Computed values

crystal  space group  theory  result
NiSbO4  I41md  CHGNet 0.3.0 (machine-learned potential)  G_Hill 31.93 GPa; E_Hill 87.66 GPa; elastic modulus C11 191.4 GPa; elastic modulus C12 38.36 GPa; elastic modulus C13 100.0 GPa; elastic modulus C33 192.3 GPa
Mn2Cr6Co  Immm  MACE-MPA-0 (machine-learned potential)  G_Hill 91.07 GPa; E_Hill 223.2 GPa; maximum zone-centre vibrational frequency of the computational cell 259.8 cm-1; ν_VRH 0.225; vL (polycrystal) 5.794 km s⁻¹; polycrystalline transverse sound velocity 3.451 km s⁻¹
Ba2SrAl2As4  C2/m  PET-OMat-S (machine-learned potential)  G_Hill 20.04 GPa; E_Hill 50.80 GPa; ν_VRH 0.268; vL (polycrystal) 3.717 km s⁻¹; polycrystalline transverse sound velocity 2.094 km s⁻¹; elastic-constant Debye temperature TD 226.0 K
ZnN6  C2  PET-OMat-S (machine-learned potential)  G_Hill 5.84 GPa; E_Hill 15.45 GPa; ν_VRH 0.324
Hf6MnVN2  Amm2  SevenNet-0 (machine-learned potential)  G_Hill 37.37 GPa; E_Hill 102.7 GPa; maximum zone-centre vibrational frequency of the computational cell 455.8 cm-1; ν_VRH 0.374; vL (polycrystal) 3.895 km s⁻¹; polycrystalline transverse sound velocity 1.748 km s⁻¹
Ba2Ca2SbBiS  I4mm  MACE-MPA-0 (machine-learned potential)  G_Hill 19.74 GPa; E_Hill 48.32 GPa; elastic modulus C11 69.39 GPa; elastic modulus C12 12.12 GPa; elastic modulus C13 8.98 GPa; elastic modulus C33 64.31 GPa
LaY5Bi6  C2/m  PET-OMAD-S (machine-learned potential)  G_Hill 27.12 GPa; E_Hill 69.57 GPa; ν_VRH 0.283; vL (polycrystal) 3.318 km s⁻¹; polycrystalline transverse sound velocity 1.826 km s⁻¹; elastic-constant Debye temperature TD 192.4 K
ZrVMoGe2  Pmc21  PET-OMat-S (machine-learned potential)  G_Hill 77.67 GPa; E_Hill 199.4 GPa; maximum zone-centre vibrational frequency of the computational cell 293.6 cm-1; ΔE_mix vs. P4/mbm V2MoGe2 and P4/mbm Zr2MoGe2 45.34 meV atom⁻¹; ν_VRH 0.284; vL (polycrystal) 5.763 km s⁻¹